r2SCAN+rVV10 predicts that a tin substitutional on tellurium (Sn(Te)) in rhombohedral Bi3SbTe6 in R-3m, No. 166 (ordered alloy, 6c site with 3 Bi nearest neighbors at an average distance of 3.07 Å) has a Bader charge on Sn for defect charge state q = +4 of 0.61 e, a Bader charge on Sn for defect charge state q = 0 of 0.27 e and a Bader charge on Sn for defect charge state q = -2 of 0.09 e.